Computed values

Formula, Space group, Case, Theory, Remark, Result
Ta2N, P-31m, "interstitial He (He_i) diffusion, in the fastest direction, within the (001) plane", r2SCAN+rVV10 + harmonic transition-state theory on rescaled r2SCAN geometries and vibrations, "not checked against measurements; most of the impurity would be trapped at vacancies, so a measured diffusivity would be lower; reaching this path from the most stable site may cost more", "log₁₀ D (D in m²/s) at 100 °C -10.3; log₁₀ D (D in m²/s) at 400 °C -8.6; log₁₀ D (D in m²/s) at 800 °C -7.9; diffusion E_a (local Arrhenius slope, 400 °C) 0.25 eV; log₁₀ of the diffusivity prefactor in m²/s at 400 °C -6.7"
diffusion of the Al vacancy along the coincidence interface of Al3Sc(111) with N-terminated wurtzite AlN(000-1), -, "matched at 4:13 surface cells, rotated by 13.9°, AlN strained by 3.2% and 3.2%", DFT (r2SCAN), this method missed its lab check; an idealized interface, energy change on moving the defect from bulk Al3Sc to the boundary (negative if energetically favourable) -0.74 eV
pristine α-Al2O3(0001), -, "F atom (in F3S; bonded to S; F-S 1.56 Å; one of 2 alike) of reacted SF4 (split into F3S (on O) and F (on Al)), coverage 0.73 per nm²", r2SCAN ΔSCF on r2SCAN+rVV10 geometries, not checked against measurements; other products may be lower, "initial-state term of the F 1s core-level binding-energy shift relative to F with an S neighbour in gaseous SF4, averaged over 4 such atoms 0.54 eV"
a-InGaZnO (In:Ga:Zn = 1:2:1), -, "O atom (bonded to 1 In, 1 Ga and 1 Zn; 3.54 Å from the defect) at an O vacancy (charge +2; the missing O was bonded to 2 In, 1 Ga and 1 Zn; nearest metals In at 2.3 Å, In at 2.5 Å, Ga at 2.5 Å, Zn at 2.5 Å and In at 3.3 Å)", DFT (r2SCAN), such values missed their lab check; a learned potential made the glass, NQCC C_Q for ¹⁷O 3.50 MHz; η_Q 0.14